Simulation summary

| compound | symmetry | system | method | remark | O Bader charge (one atom, 2.2 Å from the defect center) [e] | O Bader charge (one atom, 2.3 Å from the defect center) [e] | O Bader charge (one atom, 2.4 Å from the defect center) [e] | Hf Bader charge (one atom, 2.6 Å from the defect center) [e] | Hf Bader charge (one atom, 2.8 Å from the defect center) [e] | O Bader charge (one atom, 2.8 Å from the defect center) [e] |
|---|---|---|---|---|---|---|---|---|---|---|
| monoclinic HfO$_{2}$ | P2$_{1}$/c, No. 14 | v$_\text{O}$–Lu$_\text{Hf}$ complex, charge -1, on the O site with 4 Hf at 2.14 to 2.25 Å | r2SCAN | the vacancy's electrons may be shared out unevenly | -1.38 | -1.37 | -1.31 | 1.97 | 2.38 | -1.31 |